DFT (PBEsol) run on tetragonal Na2Zn2SiSe [P4mm] finished: bulk modulus = 39 GPa